DFT results

With GGA-PBEsol, we obtain for orthorhombic Au6AgBi5In4 (space group Fmmm, No. 69) a mass density of 12.85 g/cm³, a mean nearest-neighbour distance of 3.033 Å, a length of lattice vector a of 9.269 Å, a unit-cell edge length b of 9.383 Å, a lattice parameter c of 16.61 Å and a mean interatomic distance between silver and its 12 nearest neighbouring atoms of 3.198 Å.
Calculations on cubic Lu8CNO6 (space group Fm-3m, No. 225) with r²SCAN yield a mass density of 12.13 g/cm³, a mean nearest-neighbour distance of 2.350 Å, a length of lattice vector a of 9.411 Å, a mean interatomic distance between nitrogen and its 6 nearest neighbouring atoms of 2.359 Å and a mean interatomic distance between carbon and its 6 nearest neighbouring atoms of 2.346 Å.
With r²SCAN, we obtain for orthorhombic Mg4SbAsN (space group Cmcm, No. 63) a mass density of 4.047 g/cm³, a mean nearest-neighbour distance of 2.323 Å, a length of lattice vector a of 5.971 Å, a unit-cell edge length b of 14.16 Å, a lattice parameter c of 5.977 Å and a mean interatomic distance between antimony and its 9 nearest neighbouring atoms of 2.992 Å.
Calculations on monoclinic Cs2K2NiO4 (space group Cm, No. 8) with HSE yield a mass density of 3.956 g/cm³, a mean nearest-neighbour distance of 2.244 Å, a length of lattice vector a of 9.886 Å, a unit-cell edge length b of 6.437 Å, a lattice parameter c of 6.664 Å and a β (conventional cell) of 112.5 deg.
Calculations on monoclinic PdNb2Se3S3 (space group Cm, No. 8) with r2SCAN+D3(BJ) yield a mass density of 5.585 g/cm³, a mean nearest-neighbour distance of 2.443 Å, a length of lattice vector a of 12.25 Å, a unit-cell edge length b of 3.316 Å, a lattice parameter c of 10.23 Å and a β (conventional cell) of 116.5 deg.
With r2SCAN+rVV10, we obtain for ZrSnPtSe6 (space group Cm) a mass density of 6.642 g/cm³, a mean nearest-neighbour distance of 2.592 Å, a length of lattice vector a of 18.97 Å, a unit-cell edge length b of 3.782 Å, a lattice parameter c of 6.126 Å and a β (conventional cell) of 90.57 deg.
With r²SCAN, we obtain for tetragonal CaZn3In4N4 (space group I4mm, No. 107) a mass density of 6.250 g/cm³, a mean nearest-neighbour distance of 2.191 Å, a length of lattice vector a of 4.454 Å, a lattice parameter c of 20.13 Å, a mean interatomic distance between calcium and its 5 nearest neighbouring atoms of 2.268 Å and a mean interatomic distance between zinc and its 5 nearest neighbouring atoms of 2.240 Å.
Calculations on rhombohedral Zn4CuAg3 (space group R-3m, No. 166) with r²SCAN yield a mass density of 9.002 g/cm³, a mean nearest-neighbour distance of 2.746 Å, a length of lattice vector a of 5.572 Å, a lattice parameter c of 13.35 Å, a mean interatomic distance between silver and its 12 nearest neighbouring atoms of 2.766 Å and a mean interatomic distance between copper and its 12 nearest neighbouring atoms of 2.766 Å.
Calculations on monoclinic Au9Cu (space group P2/m, No. 10) with r²SCAN yield a mass density of 17.93 g/cm³, a mean nearest-neighbour distance of 2.753 Å, a length of lattice vector a of 7.407 Å, a unit-cell edge length b of 2.970 Å, a lattice parameter c of 7.745 Å and a β (conventional cell) of 93.27 deg.
With GGA-PBEsol, we obtain for Pb3Sn2S3TeSe (space group Cm) a mass density of 7.199 g/cm³, a mean nearest-neighbour distance of 2.930 Å, a length of lattice vector a of 34.65 Å, a unit-cell edge length b of 4.235 Å, a lattice parameter c of 7.322 Å and a β (conventional cell) of 93.86 deg.
Calculations on orthorhombic Pt3ZnPbSb (space group Amm2, No. 38) with r²SCAN yield a mass density of 13.73 g/cm³, a mean nearest-neighbour distance of 2.652 Å, a length of lattice vector a of 5.530 Å, a unit-cell edge length b of 11.98 Å, a lattice parameter c of 7.158 Å and a mean interatomic distance between antimony and its 6 nearest neighbouring atoms of 2.731 Å.
With r²SCAN, we obtain for monoclinic Sr4SnPbS6 (space group C2, No. 5) a mass density of 4.435 g/cm³, a mean nearest-neighbour distance of 2.971 Å, a length of lattice vector a of 7.366 Å, a unit-cell edge length b of 12.74 Å, a lattice parameter c of 7.357 Å and a β (conventional cell) of 109.5 deg.
With HSE, we obtain for rhombohedral Sc4CuAg3O8 (space group R-3m, No. 166) a mass density of 5.274 g/cm³, a mean nearest-neighbour distance of 2.037 Å, a length of lattice vector a of 6.454 Å, a lattice parameter c of 18.20 Å, a mean interatomic distance between copper and its 2 nearest neighbouring atoms of 1.898 Å and a mean interatomic distance between silver and its 2 nearest neighbouring atoms of 2.053 Å.
With GGA-PBEsol, we obtain for Ti3Ni5 (space group Amm2) a mass density of 7.466 g/cm³, a mean nearest-neighbour distance of 2.447 Å, a length of lattice vector a of 4.207 Å, a unit-cell edge length b of 5.251 Å, a lattice parameter c of 8.800 Å and a mean interatomic distance between titanium and its 12 nearest neighbouring atoms of 2.601 Å.
With HSE, we obtain for triclinic SrMg5TeSe5 (space group P1, No. 1) a mass density of 4.393 g/cm³, a mean nearest-neighbour distance of 2.718 Å, a length of lattice vector a of 6.942 Å, a unit-cell edge length b of 6.957 Å, a lattice parameter c of 6.976 Å and a mean interatomic distance between tellurium and its 6 nearest neighbouring atoms of 2.955 Å.
With GGA-PBEsol, we obtain for MnFe3Te4 (space group P-43m) (remark: not the ground state) a mass density of 7.288 g/cm³, a mean nearest-neighbour distance of 2.472 Å, a length of lattice vector a of 5.507 Å and a mean interatomic distance between iron and its 4 nearest neighbouring atoms of 2.457 Å.
Calculations on hexagonal LaB7C (space group P-6m2, No. 187) with r²SCAN yield a mass density of 2.845 g/cm³, a mean nearest-neighbour distance of 1.747 Å, a length of lattice vector a of 5.715 Å, a lattice parameter c of 4.675 Å, a mean interatomic distance between carbon and its 3 nearest neighbouring atoms of 1.526 Å and a mean interatomic distance between boron and its 3 nearest neighbouring atoms of 1.671 Å.
Calculations on monoclinic ordered SnSe0.75S0.25 (space group Cm, No. 8) with rev-vdW-DF2 yield a mass density of 5.877 g/cm³, a mean nearest-neighbour distance of 2.712 Å, a length of lattice vector a of 8.521 Å, a unit-cell edge length b of 8.448 Å, a lattice parameter c of 6.252 Å and a β (conventional cell) of 110.9 deg.
With HSE, we obtain for tetragonal Y2Si2O7 (space group P43212, No. 96) a mass density of 4.300 g/cm³, a mean nearest-neighbour distance of 1.732 Å, a length of lattice vector a of 6.643 Å, a lattice parameter c of 12.11 Å and a mean interatomic distance between silicon and its 4 nearest neighbouring atoms of 1.636 Å. When Y2Si2O7 (β, C2/m) is measured, the density is 4.02 g/cm³ (theoretical (X-ray) density).
Calculations on cubic Fe6GaGe (space group Fm-3m, No. 225) with r²SCAN yield a mass density of 8.168 g/cm³, a mean nearest-neighbour distance of 2.579 Å, a length of lattice vector a of 7.295 Å, a mean interatomic distance between germanium and its 12 nearest neighbouring atoms of 2.579 Å and a mean interatomic distance between gallium and its 12 nearest neighbouring atoms of 2.579 Å.
With r²SCAN, we obtain for monoclinic TiTa3NbC4 (space group Cm, No. 8) a mass density of 11.13 g/cm³, a mean nearest-neighbour distance of 2.097 Å, a length of lattice vector a of 9.892 Å, a unit-cell edge length b of 4.461 Å, a lattice parameter c of 6.987 Å and a β (conventional cell) of 134.9 deg.
Calculations on monoclinic Sr3Pb5O8 (space group Cm, No. 8) with r2SCAN+rVV10 yield a mass density of 8.329 g/cm³, a mean nearest-neighbour distance of 2.329 Å, a length of lattice vector a of 10.49 Å, a unit-cell edge length b of 10.01 Å, a lattice parameter c of 7.508 Å and a β (conventional cell) of 133.8 deg.
Calculations on Sn4Cd2Te5S (space group Cmmm) with r²SCAN yield a mass density of 6.279 g/cm³, a mean nearest-neighbour distance of 2.880 Å, a length of lattice vector a of 6.282 Å, a unit-cell edge length b of 18.34 Å, a lattice parameter c of 6.290 Å and a mean interatomic distance between sulfur and its 6 nearest neighbouring atoms of 2.984 Å.
Calculations on orthorhombic W4ZrTiMo2S16 (space group Amm2, No. 38) with r2SCAN+rVV10 yield a mass density of 5.849 g/cm³, a mean nearest-neighbour distance of 2.415 Å, a length of lattice vector a of 12.32 Å, a unit-cell edge length b of 6.452 Å, a lattice parameter c of 11.28 Å and a mean interatomic distance between titanium and its 6 nearest neighbouring atoms of 2.434 Å.